DFT results

With r2SCAN+rVV10, we obtain for InZrS2 [P3m1] an interband part of Im ε(ω) at a photon energy of 3 eV of 7.8 and an interband part of Im ε(ω) at a photon energy of 5 eV of 7.1.
With r2SCAN meta-GGA, we obtain for CaPd5Sn3 [Cmcm] an interband part of Im ε(ω) at a photon energy of 0.5 eV of 77, an interband part of Im ε(ω) at a photon energy of 0.75 eV of 51, an interband part of Im ε(ω) at a photon energy of 1 eV of 42, an interband part of Im ε(ω) at a photon energy of 1.25 eV of 30, an interband part of Im ε(ω) at a photon energy of 1.5 eV of 24 and an interband part of Im ε(ω) at a photon energy of 2 eV of 16.
With r2SCAN meta-GGA, we obtain for USi3 [Pm-3m] an interband part of Im ε(ω) at a photon energy of 0.5 eV of 32, an interband part of Im ε(ω) at a photon energy of 0.75 eV of 31, an interband part of Im ε(ω) at a photon energy of 1 eV of 65, an interband part of Im ε(ω) at a photon energy of 1.25 eV of 38, an interband part of Im ε(ω) at a photon energy of 1.5 eV of 33 and an interband part of Im ε(ω) at a photon energy of 2 eV of 26.
Calculations on Sr2Pt2ZnAl [Ibam] with r2SCAN meta-GGA yield an interband part of Im ε(ω) at a photon energy of 0.5 eV of 47, an interband part of Im ε(ω) at a photon energy of 0.75 eV of 30, an interband part of Im ε(ω) at a photon energy of 1 eV of 18, an interband part of Im ε(ω) at a photon energy of 1.25 eV of 18, an interband part of Im ε(ω) at a photon energy of 1.5 eV of 19 and an interband part of Im ε(ω) at a photon energy of 2 eV of 17.